At the HSE06-D3(BJ)//r²SCAN+rVV10 level, the reaction Hf(NMe2)4 → HfC8H24N4(H)* (in which the surface's O-H bond parts, with what it took from the surface in brackets; Hf(NMe2)4 = tetrakis(dimethylamido)hafnium) at a full inhibitor layer of dichlorodimethylsilane (bound by SiMe2Cl2 + H* → SiC2H6Cl* + HCl; 3.3 per nm²), less one molecule per cell, on amorphous HfO2 surface bearing 6.7 OH groups per nm² (1.19 nm² of surface per supercell) (remark: not checked against measurements; a product has no bond to the surface, and might desorb; one patch of a glass that a learned potential made) shows an energy of the adsorbed products relative to the separated reactants of -0.61 eV.